## HfCaS3 (#62)
HSE06 hybrid DFT results
calculated min. direct gap: 2.34 eV

## PdTl2Se2(110) surface (#55)
r2SCAN meta-GGA results
surface formation energy: 0.25 J/m²

## Ag2BeGeS4 (I-4)
r²SCAN+rVV10 results
volume: 19.5 Å^3/atom

## SnP2S6 (R3), temperature: 300
HSE06+D3 results
lattice thermal conductivity along the c axis at 300 K (BTE, HSE06): 1.75 W/m·K

## FeMgGe2O6 (#15)
r²SCAN+U results
density: 4.79 g/cc
E_compound − E_competing phases: 9 meV per atom

## Ga2Ag2SeS3 (#5)
Boltzmann equation in r²SCAN results
relative coherence contribution to the lattice thermal conductivity at 300 K (BTE, r2SCAN): 15.00 %
max-to-min anisotropy ratio of the phonon thermal conductivity at 300 K from r²SCAN BTE calculations: 1.22
lowest directional κL at 300 K (r2SCAN, phonon BTE): 0.71 W/m·K
mean ratio of phonon line width to phonon frequency at 300 K (DFT-BTE, r2SCAN): 4.00 %
average κL at 300 K (BTE, r2SCAN): 0.79 W/m·K

## Cr4InNiSe8 (#216)
r2SCAN meta-GGA results
volume: 21.2 Å^3/atom

## In4Ba3O9 (#155)
G₀W₀@r²SCAN results
calculated G0W0 direct quasiparticle gap: 3.52 eV

## Li2ZnSiTe4 (I-42m)
r²SCAN+rVV10 results
density: 4.52 g/cc
E_compound − E_competing phases: 29 meV per atom
cohesive energy of the solid: 3.06 eV per atom

## A15 AlMo3(111) surface
r2SCAN meta-GGA results
surface formation energy: 3.31 J/m²

## TmCo2Ga3 (P6/mmm)
r2SCAN meta-GGA results
formation energy per atom: -0.41 eV per atom

## Er2SI2 (#166)
rev-vdW-DF2 results
formation energy per atom: -1.65 eV per atom

## V2CdCeO8 (#119)
r²SCAN+U results
net magnetic moment μ: 0.00 μ_B/atom

## KSi (#142)
r2SCAN meta-GGA results
κ_lat along the a axis at 300 K from the phonon Boltzmann equation in r2SCAN: 0.69 W/m·K
lattice thermal conductivity along the b axis at 300 K (BTE, r2SCAN): 0.69 W/m·K
c-axis phonon thermal conductivity κph at T = 300 K (Boltzmann transport equation, r²SCAN meta-GGA): 0.59 W/m·K
phonon mean free path at which the normalized cumulative κL reaches 0.5 (BTE with r2SCAN, T = 300 K): 10.2 nm
average LTC at 300 K excluding isotope scattering, from r2SCAN Boltzmann transport calculations: 0.66 W/m·K
proportion of heat-carrying phonon scattering due to four-phonon interactions in an r2SCAN BTE calculation at 300 K: 10.5 %

## ZnHf3N (#221)
r²SCAN+rVV10 results
maximum plasma frequency over all directions: 4.03 eV

## MnBaSe2 (#62)
r2SCAN meta-GGA results
TD-DFT optical penetration depth δp at λ = 30.4 nm: 75.7 nm
TD-DFT optical penetration depth δp at λ = 58.4 nm: 10.1 nm
30.4 nm reflectivity calculated with time-dependent DFT: 0.30 %
58.4 nm reflectivity calculated with time-dependent DFT: 8.7 %

## Sn2Cd2AsP3 (#5)
r2SCAN meta-GGA results
density: 4.99 g/cc
E_compound − E_competing phases: 2 meV per atom
cohesive energy of the solid: 2.89 eV per atom

## CuPdSbS3 (P212121), temperature: 600, carriers: holes, doping: 19
strained cells' stresses (r²SCAN+rVV10) results
AMSET input longitudinal modulus: 94 GPa

## VPaO5 (#57)
r²SCAN+rVV10 results
bulk modulus B0: 158 GPa

## wurtzite InP (P63mc)
r²SCAN+rVV10 results
net magnetic moment μ: 0.00 μ_B/atom

## GaAgPt2 (#123), wavelength: 633, thickness: 10
r2SCAN meta-GGA results
colour coordinate b*: 7
C* value in CIELAB colour space: 7
solar absorption efficiency of a flat surface: 35 %
visible light transmission (VLT) at 10 nm film thickness: 28 %
hyperbolic window width ΔE: 0.00 eV
polarization-dependent reflectance difference (633 nm): 18 points

## MnBiCa2O6 (#14)
r2SCAN meta-GGA results
formation energy per atom: -2.25 eV per atom

## LiMnVF6 (P321)
r²SCAN+U results
density: 3.61 g/cc
E_compound − E_competing phases: 10 meV per atom
experiment: density = 3.705 g/cm³ (trigonal, LiMnGaF6 type, X-ray density)

## V3Al2C (P4132)
isotropic Eliashberg theory in r²SCAN results
r2SCAN-based isotropic Migdal–Eliashberg critical temperature corrected for spin-orbit interaction where applicable: 0.4 K

## Hf3GeO8 (#121)
AMSET without the carriers' screening of phonons (r²SCAN's bands fitted to HSE06's, with spin-orbit coupling) results
AMSET electron drift mobility at T = 900 K: 1 cm2/V·s
maximum n-type power factor at 900 K (AMSET): 3.9 μW/(cm K²)
AMSET-predicted Seebeck coefficient α at 900 K for 10¹⁹ cm⁻³ electron doping: -593 μV K⁻¹
maximum n-type thermoelectric figure of merit at 900 K for an assumed κL: 0.32
electron mobility μe at 900 K along the second-highest-mobility axis (AMSET): 1 cm2/V·s
Fröhlich scattering rate for electrons in the pristine material at 900 K: 956.2 per ps

## InS (#160)
r²SCAN with the gap of HSE06, with independent particles results
highest principal refractive index n_max (1550 nm): 2.71

## V2CaO6 (#12)
Boltzmann equation in r²SCAN results
relative coherence contribution to the lattice thermal conductivity at 300 K (BTE, r2SCAN): 10.81 %
max-to-min anisotropy ratio of the phonon thermal conductivity at 300 K from r²SCAN BTE calculations: 3.68
lattice thermal conductivity along the least conductive direction at 300 K (r2SCAN): 1.87 W/m·K
mean ratio of phonon line width to phonon frequency at 300 K (DFT-BTE, r2SCAN): 3.75 %
average κL at 300 K (BTE, r2SCAN): 4.06 W/m·K

## FeSi4P4 (P1)
strained cells' stresses (r²SCAN) results
AMSET input longitudinal modulus: 254 GPa

## Zn4OsSc5(001) surface (#123)
r2SCAN meta-GGA results
surface formation energy: 1.35 J/m²

## Nb2CaO4 (#57)
Boltzmann equation in r²SCAN results
relative coherence contribution to the lattice thermal conductivity at 300 K (BTE, r2SCAN): 1.36 %
max-to-min anisotropy ratio of the phonon thermal conductivity at 300 K from r²SCAN BTE calculations: 3.03
lattice thermal conductivity along the least conductive direction at 300 K (r2SCAN): 11.52 W/m·K
mean ratio of phonon line width to phonon frequency at 300 K (DFT-BTE, r2SCAN): 0.55 %
average κL at 300 K (BTE, r2SCAN): 26.17 W/m·K

## fcc Cu
GGA-PBEsol results
bulk modulus B0: 169 GPa
experiment: bulk modulus = 140 GPa (fcc)

## Sr3Al2O6 (R-3)
PBE0 results
net magnetic moment μ: 0.00 μ_B/atom